1. electron-impact dissociative attachment of ZrCl2(OH)2 gas forming ZrCl(OH)2 and Cl⁻: ωB97M-V//ωB97X-D3(BJ) (remark: not checked against measurements) thermochemical threshold at 0 K 1.46 eV
2. the gas-phase dissociative ionization e⁻ + Pt(O2CH) → Pt⁺ + O2CH + 2 e⁻: PBE0-D3(BJ)//ωB97X-D3(BJ) (remark: not checked against measurements; includes a large, rough spin-orbit shift) thermochemical threshold at 0 K 11.90 eV
3. electron-induced dipolar dissociation of gaseous WO2Br into O⁻ and WOBr⁺: B2GP-PLYP-D3(BJ)//ωB97X-D3(BJ) (remark: not checked against measurements) thermochemical threshold at 0 K 14.19 eV
4. the gas-phase dissociative electron attachment e⁻ + SnCl2(OH2) → SnCl2⁻ + H2O: CCSD(T)//ωB97X-D3(BJ) (remark: not checked against measurements) thermochemical threshold at 0 K -0.97 eV
5. gas-phase dissociative electron attachment e⁻ + MnMe(CO)3 → MnMe(CO)2⁻ + CO: ωB97M-V//ωB97X-D3(BJ) (remark: not checked against measurements; the double hybrid and the other functionals disagree; a ground state's spin is unsure; spin-contaminated) thermochemical threshold at 0 K -0.62 eV
6. ion-pair dissociation of gaseous AlBr into Al⁺ and Br⁻ by electron impact: r2SCAN-D4//ωB97X-D3(BJ) (remark: not checked against measurements) thermochemical threshold at 0 K 7.33 eV
7. SF3 + F⁺ + 2e⁻ channel in the electron ionization of gas-phase SF4: r2SCAN-D4//ωB97X-D3(BJ) (remark: not checked against measurements) thermochemical threshold at 0 K 21.48 eV
8. OsOF⁻ + F dissociation channel of electron attachment to an isolated OsOF2 molecule: ωB97M-V//ωB97X-D3(BJ) (remark: not checked against measurements) thermochemical threshold at 0 K 2.10 eV